substrate-free HfO$_{2}$ film with a thickness of 6 cation layers, cut parallel to the (100) plane of the polar Pca21 crystal, polarization along c, NH$_{3}$ adsorbed on both sides, 1 per side per 25 Å² surface cell by r2SCAN+rVV10 (remark: not checked against measurements; sensitive to the arrangement of H) => average bond distance d$_{avg}$ on the lower-vacuum-level face for NH$_{3}$ coordinated by 1 cation 2.35 Å, mean Bader charge on NH$_{3}$ coordinated to 1 cation on the lower-vacuum-level side 0.06 e, average bond length of 2-fold coordinated O at the surface with the lower vacuum level 2.03 Å, average Bader charge Q$_{B}$ of oxygen with 2 neighbouring cations at the face where the vacuum level is lower -1.30 e, average bond length of 3-fold coordinated O at the surface with the lower vacuum level 2.08 Å, average Bader charge Q$_{B}$ of oxygen with 3 neighbouring cations at the face where the vacuum level is lower -1.32 e
substrate-free ZrO$_{2}$ film with a thickness of 6 cation layers, cut parallel to the (010) plane of the polar Pca21 crystal, polarization along c, NH$_{3}$ adsorbed on both sides, 1 per side per 27 Å² surface cell by r2SCAN+rVV10 (remark: not checked against measurements) => mean metal–ligand bond length of surface NH$_{3}$ species attached to 1 metal centre 2.35 Å, mean net Bader charge of NH$_{3}$ attached to 1 cation at the surface 0.06 e, mean cation–O bond length for 2-coordinate O at the surface 2.01 Å, average Bader charge of surface O_2c -1.27 e, mean cation–O bond length for 4-coordinate O at the surface 2.23 Å, average Bader charge of surface O_4c -1.37 e